formula  method  length of the reacting Ti–N bond in the first reactant [Å]  Mayer bond order (MBO) of the reactive Ti–N bond in the first reactant  Hirshfeld charge q_Ti in reactant 1 [e]  separation between the H and Cl atoms of the second reactant's reacting bond [Å]  Mayer bond index for the H-Cl bond that reacts in the second reactant
gas-phase protolysis Ti(N(CH3)2)3Cp + HCl → Ti(N(CH3)2)2CpCl + HN(CH3)2  ωB97X-D3(BJ)  1.91  1.00  0.44  1.28  0.99